Computed values

| compound | space group | theory | remark | result |
|---|---|---|---|---|
| Ge2Sb2Te5(0001) [P-3m1] on a KCuO2(010) [Cmcm] substrate | - | r²SCAN+rVV10 with HSE06 band edges | - | valence offset (film less substrate) 0.883 eV; conduction offset (film less substrate) -1.73 eV |
| amorphous Al0.7Sn0.3O1.65/GaN heterojunction | - | r²SCAN with hybrid band edges | a learned potential made the glass; this method failed a lab check: barrier for electrons | electron barrier 0.368 eV |
| CaTe(100) [Fm-3m] on an Y2Ti2O7(100) [Fd-3m] substrate | - | r²SCAN+rVV10 with HSE06 band edges | - | valence offset (film less substrate) 1.92 eV; conduction offset (film less substrate) -0.561 eV |
| V(100) [Im-3m] on top of Zr2Ni(211) [I4/mcm] | - | r²SCAN+rVV10 | - | work of separation 4.20 J/m²; shortest distance across 2.29 Å; contact potential -0.114 eV |
| LaSF(101) [P4/nmm] on top of SrZrO3(100) [Pm-3m], coincidence cell 3 | - | r²SCAN+rVV10 | - | work of separation 1.48 J/m²; shortest distance across 2.24 Å; interface dipole 1.63 eV |
| RbF(100) [Fm-3m] on top of CaS(100) [Fm-3m], coincidence cell 2 | - | r²SCAN+rVV10 | - | work of separation 0.299 J/m²; shortest distance across 2.29 Å; interface dipole -1.96 eV |
| BL VSiTe3 | - | r²SCAN+rVV10 | this method failed a lab check: work of separation | work of separation 0.297 J/m² |
| vertical Bi2Te3/PtSeS heterostructure of monolayers | - | r²SCAN+rVV10 with HSE06 band edges | this method failed a lab check: barrier for holes | hole barrier from the lower sheet into the upper -0.926 eV |
| PrMg2(111) [Fd-3m] on top of Mg(0001) [P63/mmc] | - | r²SCAN+rVV10 | - | work of separation 1.56 J/m²; shortest distance across 3.05 Å; contact potential -0.613 eV |
| SrSe(100) [Fm-3m] on top of PbSe(100) [Fm-3m] | - | r²SCAN+rVV10 | - | work of separation 0.866 J/m²; shortest distance across 3.09 Å; interface dipole -0.766 eV |
| CoAl(110) on HfO2(001) (baddeleyite structure) | - | r²SCAN+rVV10 | - | spacing 1.33 Å |
| P2/c ScNbO4(110) on F-43m LiAlGe(110) | - | r²SCAN+rVV10 with HSE06 band edges | - | valence offset (film less substrate) -4.83 eV; conduction offset (film less substrate) -0.0143 eV |
| CuAl2(110) [I4/mcm] contact on BN(0001) [P63/mmc] | - | r²SCAN+rVV10 with HSE06 band edges | this method failed a lab check: a barrier's change between two metals on one substrate | electron barrier 2.56 eV; hole barrier 2.95 eV |
| Au(111) [Fm-3m] on top of SbI3(0001) [R-3] | - | r²SCAN+rVV10 | - | shortest distance across 3.18 Å; interface dipole 0.729 eV |
| YOF(0001) [R-3m] on a CaO(100) [Fm-3m] substrate | - | r²SCAN+rVV10 with HSE06 band edges | - | valence offset (film less substrate) -1.64 eV; conduction offset (film less substrate) -0.297 eV |
| TiNiSn(100) [F-43m] on top of NiO(100) [Fm-3m] | - | r²SCAN+rVV10 | - | work of separation 1.58 J/m²; shortest distance across 1.85 Å; interface dipole -0.343 eV |
| Hf(0001) [P63/mmc] contact on BaHfN2(001) [P4/nmm] | - | r²SCAN+rVV10 with HSE06 band edges | this method failed a lab check: a barrier's change between two metals on one substrate | electron barrier 0.207 eV; hole barrier 1.93 eV |
| NaYS2(10-14) [R-3m] on a TaON(111) [P21/c] substrate | - | r²SCAN+rVV10 with HSE06 band edges | - | valence offset (film less substrate) 0.916 eV; conduction offset (film less substrate) 1.02 eV |
| P-6m2 NbN(10-10) on Pnna GeAsSe(001), fit 2 | - | r²SCAN+rVV10 | this method failed a lab check: work of separation | work of separation 0.322 J/m² |
| SrNb2O6(101) [P21/c] on a MgF2(101) [P42/mnm] substrate | - | r²SCAN+rVV10 with HSE06 band edges | - | valence offset (film less substrate) 1.93 eV; conduction offset (film less substrate) -3.19 eV |
| Pna21 MgGeN2(010) on Fm-3m Na2Te(110) | - | r²SCAN+rVV10 with HSE06 band edges | - | valence offset (film less substrate) -1.30 eV; conduction offset (film less substrate) 0.146 eV |
| Fm-3m Au(100) on R-3m CuGaO2(01-12) | - | r²SCAN+rVV10 | - | shortest distance across 2.72 Å; interface dipole 0.448 eV |
| ML ZrSe3 contacted by Y(0001) | - | r²SCAN+rVV10 | the sheet didn't stay whole | unrelaxed work of separation 5.28 J/m²; spacing 1.98 Å; work function of the contact 3.36 eV; change of vacuum level on adding the sheet 1.93 eV |
| ZrCuGe2(113) slab | P4/nmm, #129 | r²SCAN | - | work function 4.10 eV |
| BaS3(100) [P-421m] on top of RuAl2(001) [Fddd], coincidence cell 2 | - | r²SCAN+rVV10 | - | work of separation 1.66 J/m²; shortest distance across 2.26 Å; interface dipole 0.0723 eV |
| monolayer ZrNCl on Pd(111) | - | r²SCAN+rVV10 | - | unrelaxed work of separation 0.521 J/m²; spacing 2.72 Å; work function of the contact 5.33 eV; change of vacuum level on adding the sheet -0.578 eV |
| La2CrO6 | C2/c, #15 | r²SCAN+rVV10 | - | density 5.59 g/cm³; energy above competing phases -93 meV/atom; cohesive energy 6.34 eV/atom |
| Al(111) on AlF3(11−20) (rhombohedral trifluoride structure) | - | r²SCAN+rVV10 | - | spacing 2.71 Å |
| La-terminated La2SiO5(010) (X1 oxyorthosilicate structure) covered by CuAu(101) | - | r²SCAN+rVV10 | - | spacing 2.38 Å |
| SrN2O6(110) [Pa-3] on a Si(110) [Fd-3m] substrate, coincidence cell 2 | - | r²SCAN+rVV10 with HSE06 band edges | - | valence offset (film less substrate) -4.59 eV; conduction offset (film less substrate) 0.0788 eV |
| InSe(0001) [R3m] on top of KHoS2(0001) [R-3m] | - | r²SCAN+rVV10 | - | work of separation 0.242 J/m²; shortest distance across 3.50 Å; interface dipole 2.01 eV |
| Zn2SnO4(001) [Imma] [spinel (100)] on a Cu2ZnGeTe4(001) [I-4] substrate | - | r²SCAN+rVV10 with HSE06 band edges | - | valence offset (film less substrate) -2.46 eV; conduction offset (film less substrate) -0.0337 eV |